Q: What does r²SCAN give for BCsF₂O₃Zn₂ (R32)?
A: The r²SCAN bandgap excluding SOC is 4.10 eV.

Task: estimate the r²SCAN result for FeCo3 (I4/mmm).
Answer: hyperbolic bandwidth 0.00 eV and average interband ε₂ between 800 and 2500 nm 27